r²SCAN predicts that the β-GeN2Sr2(001) surface (top layer Ge, then SrN) has an outward shift δz of outer Ge atoms with respect to mid-slab of 0.01 Å.

r²SCAN gives the (10-10) surface of YAuSi (space group P63/mmc) (ending in half a plane of Y over AuSi) an outward shift δz of outer Y atoms with respect to mid-slab of -0.33 Å.

r²SCAN gives the (100) face of stephanite (Ag5S4Sb) (top layer S, then 2 Ag) an outward shift δz of outer S atoms with respect to mid-slab of 0.26 Å.

r²SCAN predicts that the Au4Si4Sr3(010) surface (space group Immm) (top layer Au4Si4Sr3, then Au4Si4Sr3) has an outward shift δz of outer Sr atoms with respect to mid-slab of -0.09 Å, an outward shift δz of outer Au atoms with respect to mid-slab of -0.06 Å and an outward shift δz of outer Si atoms with respect to mid-slab of 0.02 Å.

r²SCAN gives the Ca2Al(SO4)2ClF2·4H2O(100) surface (space group I4/m) (top layer O, then O2H2) an outward shift δz of outer O atoms with respect to mid-slab of -0.18 Å.

r2SCAN+rVV10 predicts that the GaS3Sb(001) surface (space group Pnma) (top layer S, then Sb) has an outward shift δz of outer S atoms with respect to mid-slab of -0.03 Å.

r²SCAN gives the AgAlSe4Zn2(101) surface (space group I-42m) (top layer a half-occupied layer of Ag, then Se) an outward shift δz of outer Ag atoms with respect to mid-slab of -0.86 Å.

r2SCAN+rVV10 predicts that the K3NbS4(011) surface (space group Pnma) (top layer S, then KS) has an outward shift δz of outer S atoms with respect to mid-slab of -0.14 Å.

r²SCAN predicts that the (100) surface of cotunnite-type CaH2 (space group Pnma) (ending in H over H and Ca) has an outward shift δz of outer H atoms with respect to mid-slab of -0.28 Å.

r²SCAN predicts that the Ni2Pr2Sn(101) surface (space group Immm) (top layer a half-occupied layer of Sn, then Pr) has an outward shift δz of outer Sn atoms with respect to mid-slab of -0.16 Å.

r²SCAN gives the La2MgO6Pt(010) surface (space group P21/c) (top layer 2 O, then La) an outward shift δz of outer O atoms with respect to mid-slab of -0.24 Å.

r²SCAN gives the (010) surface of Ba8Ni6N7 (space group C2/c) (ending in 2 Ba over 2 N) an outward shift δz of outer Ba atoms with respect to mid-slab of -0.31 Å.